Task: estimate the PBEsol+D3(BJ) result for MgCdHgZnO4 (Cm).
Answer: average volume per atom 13.8 Å3/atom

Q: What does HSE06 give for Al2GeSe (I-42d) (+1% biaxial strain in the (001) plane)?
A: The calculated direct band gap is 1.966 eV.

Task: estimate the vdW-DF-cx result for Zr4Ti4SiGe3 (I4mm).
Answer: density of states N(E) averaged over approximately EF ± 0.4 eV 0.845 states/eV per atom

Q: What does MS-PBEl give for ordered GaSb0.2As0.8 (I-4m2)?
A: The average volume per atom is 24.5 Å3/atom.